Simulation summary

[scalar-relativistic PBE0] Al–Cl pair (neutral atoms, isolated), lowest electronic state found, head-on collision, by centre-of-mass energy (remark: not checked against measurements): r_min at 1000 eV = 0.413 angstrom, r_min at 3000 eV = 0.2491 angstrom
[scalar-relativistic CCSD(T)] C–Mg pair (neutral atoms, isolated), lowest electronic state found, head-on collision, by centre-of-mass energy (remark: not checked against measurements): r_min at 1000 eV = 0.2706 angstrom, r_min at 3000 eV = 0.1469 angstrom
[scalar-relativistic r2SCAN] an isolated pair of neutral Mn and Os atoms, lowest electronic state found, head-on collision, by centre-of-mass energy (remark: not checked against measurements): r_min at 300 eV = 0.846 angstrom, r_min at 1000 eV = 0.640 angstrom, r_min at 3000 eV = 0.4629 angstrom
[scalar-relativistic MP2] H–Ge pair (neutral atoms, isolated), lowest electronic state found, head-on collision, by centre-of-mass energy (remark: not checked against measurements): r_min at 1000 eV = 0.1647 angstrom, r_min at 3000 eV = 0.0843 angstrom